{"compound": "Co(CO)₃(NO) adsorbed on the mixed aluminum/cobalt-terminated (110) face of CoAl already carrying 14.3 aluminum adatoms per square nanometer", "system": "0.91 nm² cell", "method": "rev-vdW-DF2", "remark": "the surface itself rearranges; the layer rearranges into a lower form than its reference; an adsorbed state may be short-lived", "d_min(Co–Al), adsorbate Co to surface Al [Å]": 2.50, "d_min(N–Al), adsorbate N to surface Al [Å]": 1.89, "d_min(O–Al), adsorbate O to surface Al [Å]": 1.85, "longest intra-adsorbate Co-C bond length [Å]": 1.80, "longest intra-adsorbate C-O bond length [Å]": 1.16, "intramolecular Co–N bond length of the adsorbed species [Å]": 2.01}